DFT results

crystal  space group  functional  calculated bandgap energy [eV]
CaGa2AsH2  #1  G0W0 with spin-orbit coupling  1.66
Zr5CSb3  #193  r2SCAN  0.00